DFT results

compound, symmetry, case, theory, remark, substitution energy E_sub [eV]
NiRh₂ScB, "P4/mmm, No. 123", "Co at the Rh position (CoRh), sublattice concentration 1/12", r²SCAN, -, 1.2
In₅N₂PAs₂, "Cm, No. 8", "S at the As position (SAs), sublattice concentration 1/6", HSE, -, -0.5
GaZnNO, "Pca2₁, No. 29", "As at the N position (AsN), sublattice concentration 1/8", GGA-PBEsol, -, 2.3
1T-SiTe₂, -, "Ir at the Si position (IrSi), sublattice concentration 1/9", PET-MAD-S 1.6 (machine-learned potential), doubtful: it includes the strain energy of another functional's geometry, -1.4
InPt₇, "Fm3̄m, No. 225", "Ge at the In position (GeIn), sublattice concentration 1/4", vdW-DF-cx, doubtful: it includes the strain energy of another functional's geometry, 0.2
NiPtW₆, "P4/mmm, No. 123", "Li at the Ni position (LiNi), sublattice concentration 1/4", r²SCAN, -, 1.4
CaSb₂, "Fddd, No. 70", "As at the Sb position (AsSb) (next to 4 Ca and 8 Sb), sublattice concentration 1/16", rev-vdW-DF2, doubtful: it includes the strain energy of another functional's geometry, 0.1
AlMnF₅, "Cmcm, No. 63", "Li at the Mn position (LiMn), sublattice concentration 1/6", r2SCAN+rVV10, doubtful: it includes the strain energy of another functional's geometry, 0.2
TaS₂, "R3̄m, No. 166", "Sn at the Ta position (SnTa), sublattice concentration 1/8", r2SCAN+rVV10, -, 3.2
scheelite-type VScO₄, -, "Pt at the vanadium position (Pt_V), sublattice concentration 1/4", SCAN+rVV10, doubtful: it includes the strain energy of another functional's geometry, 8.7
X1-La₂SiO₅, -, "Y at the La position (YLa) (8-fold site), sublattice concentration 1/8", r2SCAN+D3(BJ)-ATM, doubtful: it includes the strain energy of another functional's geometry, 0.2
Al₅Mo, "R3̄c, No. 167", "Zn at the Mo position (ZnMo), sublattice concentration 1/8", HSE, -, 3.2
Sn₂PtTi₆, "P6̄2m, No. 189", "Cd at the Sn position (CdSn), sublattice concentration 1/6", LDA, doubtful: it includes the strain energy of another functional's geometry, 1.5
AuGeAs₂, "I4̄2d, No. 122", "Cu at the Au position (CuAu), sublattice concentration 1/8", HSE, -, -0.2
PbPd₂La₂, "P4/mbm, No. 127", "Al at the Pb position (AlPb), sublattice concentration 1/6", rev-vdW-DF2, doubtful: it includes the strain energy of another functional's geometry, 0.2
In4Al4As5Sb3, Cm, "P substituting for As (site 3 of 5), 1 in 10", r2SCAN+rVV10, doubtful: it includes the strain energy of another functional's geometry, 0.0
RuTi₂, "I4/mmm, No. 139", "Ta at the Ti position (TaTi), sublattice concentration 1/18", PET-OMAD-S (machine-learned potential), -, 0.1
AlMn₂, "I4/mmm, No. 139", "Mg at the Mn position (MgMn), sublattice concentration 1/18", r²SCAN, -, 1.9
Ca2LaAlN, P2/m, "Fe substituting for Al, 1 in 6", HSE, doubtful: the cell isn't fully relaxed, 1.6
Zr3SnN, Cmcm, "C substituting for N, 1 in 6", r²SCAN, -, 1.6
Ta₄SrO₁₁, "P6₃22, No. 182", "Y at the Ta position (YTa) (site 1 of 2), sublattice concentration 1/8", HSE, doubtful: it includes the strain energy of another functional's geometry, 4.4
Zr2Ti3Si4, P21/c, "In substituting for Si (next to 1 Si, 5 Ti and 3 Zr), 1 in 16", r2SCAN+SOC, doubtful: it includes the strain energy of another functional's geometry, 2.4
Al₇Ag₂CaSr₂, "C2/m, No. 12", "Cd at the Al position (CdAl) (6-fold site), sublattice concentration 1/21", mBEEF, doubtful: it includes the strain energy of another functional's geometry, 0.1
Al₂Np, "Fd3̄m, No. 227", "Zr at the Np position (ZrNp), sublattice concentration 1/8", GGA-PBEsol, -, -1.2
InLa₂SrN, "P2/m, No. 10", "Ga at the In position (GaIn), sublattice concentration 1/6", vdW-DF3-opt1, doubtful: it includes the strain energy of another functional's geometry, 0.4
Sn₂Cu₂Mg₂Sr, "R3̄m, No. 166", "Ag at the Mg position (AgMg), sublattice concentration 1/8", GGA-PBEsol, -, 0.1
Ru₂Sr₃LiO₉, "P3̄, No. 147", "Ca at the Sr position (CaSr) (site 1 of 2), sublattice concentration 1/9", GGA-PBEsol, doubtful: the cell's symmetry or starting geometry may have kept it from a lower structure, 0.5
GaBaGe, "P6₃/mmc, No. 194", "Ca at the Ba position (CaBa) (site 2 of 2), sublattice concentration 1/12", GGA-PBEsol, -, 0.3
β′-Mg₉Si₅, -, "Ca at the Mg position (CaMg) (4-fold site), sublattice concentration 1/18", optPBE-vdW, doubtful: it includes the strain energy of another functional's geometry, -0.6
Al₂Ni₅Ge, "C2/m, No. 12", "Si at the Ge position (SiGe), sublattice concentration 1/4", GGA-PBEsol, -, -0.6
Ga₂Ni₃La₂, "P2₁/m, No. 11", "Al at the Ga position (AlGa), sublattice concentration 1/8", LDA, doubtful: it includes the strain energy of another functional's geometry, 0.1
Ga₆P₂As₃Sb, "Pmm2, No. 25", "Mg at the Ga position (MgGa) (site 1 of 4), sublattice concentration 1/12", PET-MAD-S 1.6 (machine-learned potential), -, 0.2